{"compound": "the gas-phase dissociation C2F5CH=CH2 → CH2CHCF2CF2 + F", "system": "parent molecule: 3,3,4,4,4-pentafluoro-1-butene", "method": "r²SCAN-D4//ωB97X-D3(BJ)", "remark": "not checked against measurements", "dissociation energy at 0 K [eV]": 5.21}
{"compound": "gas-phase dissociation Ir(acac)2 → Ir(acac) + acac", "system": "acac: acetylacetonato", "method": "PBE0-D3(BJ)//ωB97X-D3(BJ)", "remark": "not checked against measurements", "dissociation energy at 0 K [eV]": 5.03}
{"compound": "the gas-phase dissociation SiHBrI2 → SiHBrI + I", "method": "r²SCAN-D4//ωB97X-D3(BJ)", "remark": "not checked against measurements", "dissociation energy at 0 K [eV]": 2.89}
{"compound": "the gas-phase dissociation (CF3CO)2O → CF3C(O)OC(O)CF2 + F", "system": "parent molecule: trifluoroacetic anhydride", "method": "ωB97M-V//ωB97X-D3(BJ)", "remark": "not checked against measurements", "dissociation energy at 0 K [eV]": 4.87}
{"compound": "O atom loss from gaseous TaO2Cl to form TaOCl", "method": "PBE0-D3(BJ)//ωB97X-D3(BJ)", "remark": "not checked against measurements; a ground state's spin is unsure; lacks the spin-orbit correction", "dissociation energy at 0 K [eV]": 6.85}
{"compound": "H atom loss from gaseous AlH2(OSiH3) to form AlH(OSiH3)", "method": "B2GP-PLYP-D3(BJ)//ωB97X-D3(BJ)", "remark": "not checked against measurements", "dissociation energy at 0 K [eV]": 3.50}
{"compound": "the gas-phase dissociation SiH2Et2 → SiH2Et + C2H5", "method": "PBE0-D3(BJ)//ωB97X-D3(BJ)", "remark": "not checked against measurements", "dissociation energy at 0 K [eV]": 3.47}
{"compound": "the gas-phase dissociation SnBr3 → SnBr2 + Br", "method": "PBE0-D3(BJ)//ωB97X-D3(BJ)", "remark": "not checked against measurements", "dissociation energy at 0 K [eV]": 1.54}